* nickel silicide (Ni7Si4) [P-6m2], copper dopant on a nickel site (Cu_Ni) (next to 3 Si), 1-in-21 replacement: DFT-PBEsol length of lattice vector a 3.829 Å, lattice constant c 9.687 Å, mean distance between the dopant and its 3 nearest neighbours 2.253 Å, volumetric strain based on volume per atom 0.288 %
* Co4Pt3Pd intermetallic [Pmmm], aluminum dopant on a platinum site (Al_Pt) (site 3 of 3), 16.7% Al-doped: DFT-PBEsol length of lattice vector a 2.627 Å, cell length b 5.264 Å, lattice constant c 7.352 Å, mean distance between the dopant and its 12 nearest neighbours 2.615 Å, volumetric strain based on volume per atom -1.047 %